## Ti₂CuAl (No. 123)
HSE03 results
calculated bandgap: 0.00 eV

## PdCu₄ (No. 87)
LDA (VWN) results
calculated bandgap: 0.00 eV

## HfTiMnRh (No. 99)
HSE06 hybrid DFT results
calculated bandgap: 0.00 eV

## ScZr3N (Pm-3m)
HSE06 hybrid DFT results
calculated bandgap: 0.00 eV

## Zr₂TiHfO₈ (No. 44)
HSE06 hybrid DFT results
calculated bandgap: 4.20 eV

## BaAl2TiO6 (R-3)
HSE06 hybrid DFT results
calculated bandgap: 5.07 eV

## NbTe2Br2 (P-1)
r2SCAN+D3(BJ) results
calculated bandgap: 0.63 eV

## Cd₂YSbO₆ (No. 146), on the lattice of Cd2YBiO6
M05-2X results
calculated bandgap: 6.54 eV

## ZnTlAlS4 (I-4)
HISS results
calculated bandgap: 2.82 eV

## Cs₂MgC₂O₆ (No. 166)
HSE06 hybrid DFT results
calculated bandgap: 5.53 eV

## MgZnIn₄O₈ (No. 216), -2.25% uniaxial strain along [111], other dimensions held
r2SCANh+SOC results
calculated bandgap: 3.13 eV

## AlRh₂Ni (No. 123)
r2SCAN meta-GGA results
calculated bandgap: 0.00 eV